First-principles data

## (11-20) AsGaInN surface (P3m1), 7.4 Å film
DFT-LDA results
ionization energy: 4.9 eV

## CoNiSi4 (I41/amd)
DFT (r2SCAN) results
density of states within about 0.4 eV of the Fermi level: 0.182 states/eV per atom

## ordered WS0.5Se1.5 (P-6m2), neutral F in an interstitial position, 36-atom cell, from the pure elements
PBE+D3(BJ) results
defect formation energy: 1.3 eV

## (001) cubic RhSi surface (P213), 4.7 Å film
hybrid DFT (HSE06) results
theoretical band gap: 0.0 eV

## AlIn2Ga9Se12 (P31m)
DFT-LDA results
hole mass (harmonic mean over directions): 0.185 m_e

## ordered Hf0.75Zr0.25N (Pm-3m), substitutional S on the N site (next to 4 Hf and 2 Zr), 1 in 16
AM05 results
density of states within about 0.4 eV of the Fermi level: 0.298 states/eV per atom

## Ag-Al compound AgAl5 (C2/m), (100) facet, 21.2 Å film
DFT (r2SCAN) results
theoretical band gap: 0.0 eV

## B3InN4 (P-43m)
PET-OMAD-S (machine-learned potential) results
energy of formation: -0.3 eV/atom

## AlGe2SbTe5 (P3m1), neutral Li in an interstitial position, 36-atom cell
rVV10 results
largest shift of a host atom: 0.212 Å

## LiFeAs (lithium iron arsenide) (P4/nmm), substitutional Ni on the Li site, 1 in 8
DFT (PBEsol) results
lattice constant a: 3.685 Å
lattice constant c: 6.016 Å
mean distance from the doped site to its 9 nearest neighbours: 2.635 Å
change in volume per atom: -3.201 %

## Co-Al compound CoAl, (110) slab, about 8 Å thick, with Pt for the outermost Al
DFT (PBEsol) results
work function: 5.3 eV

## ordered Sb2S1.5Te1.5, nanosheet
DFT (PBE) results
remark: doubtful
ionization energy: 5.0 eV

## NaAlGe (sodium aluminum germanide) (P4/nmm), (100) facet, 6.3 Å film
DFT (PBEsol) results
density of states within about 0.2 eV of the Fermi level: 0.305 states/eV per atom

## Rh-Cu-Al compound RhCuAl2 (P4/mmm), neutral Rh on the Cu site, 32-atom cell, from the pure elements
DFT (PBE) results
defect formation energy: -1.7 eV

## Fe2VN3 (iron vanadium nitride) (P3m1), (11-20) facet, 4.5 Å film
DFT (PBE) results
remark: doubtful
density of states within about 0.2 eV of the Fermi level: 0.549 states/eV per atom
spin polarisation near the Fermi level: -22.65 %
largest spin moment on one atom: 1.655 μB

## LaNi2SnSi (lanthanum nickel tin silicide) (I4mm), (100) facet, 6.4 Å film
DFT (PBE) results
work function: 3.6 eV

## (11-20) ordered In0.8Ga0.2P0.6As0.4 surface (R3m), 6.2 Å film
PBE+D3 results
ionization energy: 5.1 eV

## (010) ordered NiGe0.5Si0.5 surface (P21/m), 6.7 Å film
DFT (PBEsol) results
surface energy: 1.9 J/m2

## (010) ordered Zr0.5Ti0.5C surface (Pmmn), 4.5 Å film
DFT (r2SCAN) results
remark: doubtful: it includes the strain energy of another functional's geometry
surface energy: 1.7 J/m2

## (010) ordered Cd0.2Hg0.8Se0.8Te0.2 surface (Imm2), 4.5 Å film
PBE+D3(BJ) results
remark: doubtful: it includes the strain energy of another functional's geometry
surface energy: 0.3 J/m2

## Ba2CuO3 (barium copper oxide) (Immm), (010) facet, 8.2 Å film
PBE+D3(BJ) results
ionization energy: 3.1 eV

## ordered Zr0.5Ti0.5Si2 (Amm2), substitutional Hf on the Ti site, 1 in 5
DFT (r2SCAN) results
substitution energy: 0.0 eV

## TiSi (Cmmm), neutral Ti vacancy, 32-atom cell
DFT (PBEsol) results
density of states within about 0.4 eV of the Fermi level: 0.646 states/eV per atom

## Ta-Mo compound TaMo (Cmmm), (010) facet, 11.7 Å film
DFT (PBE) results
work function: 4.6 eV

## NbWSe4 (P-6m2), neutral W-on-Se antisite (next to 3 Nb), 24-atom cell, from the pure elements
MACE-MPA-0 (machine-learned potential) results
remark: doubtful: it includes the strain energy of another functional's geometry
defect formation energy: 5.4 eV

## ordered Hf0.5Ti0.5N (P4/mmm), substitutional W on the Hf site, 25% W
DFT (r2SCAN) results
density of states within about 0.4 eV of the Fermi level: 0.347 states/eV per atom

## Co3Pd2, (001) film, about 8 Å thick ({210} on the underlying cubic axes)
LDA (VWN) results
net moment: 1.2 μB/atom

## ordered In0.25Ga0.25Al0.5N (P-42m), neutral In on the Al site, 32-atom cell
DFT (PBE) results
mean outward shift of the defect site's first shell of neighbours: 0.218 Å
largest shift of a host atom: 0.218 Å

## Ru-Ir-Co compound RuIrCo (P3m1)
DFT (PBE) results
net moment: 0.4 μB/atom

## CoCuSi2 (Pmn21), (010) surface, 10.4 Å film
DFT (PBE) results
surface energy: 1.7 J/m2

## ordered InTe0.5Se0.25S0.25 (P3m1), neutral S on the Se site, 32-atom cell
PBE+D3(BJ) results
mean outward shift of the defect site's first shell of neighbours: -0.044 Å
largest shift of a host atom: 0.044 Å

## Al2O3 (aluminum oxide), (100) slab, about 12 Å thick
DFT (PBEsol) results
electron affinity: 2.6 eV